DFT results

MS1 predicts that the (010) surface of Mg2MnGaN4 in Pmn21 (11.4 Å film) has a calculated band gap of 0.80 eV.
DFT-HSE06 predicts that a slab model of the (100) surface of YLaMg (about 8 Å thick, with Cd for the outermost Mg) has a calculated band gap of 0.00 eV.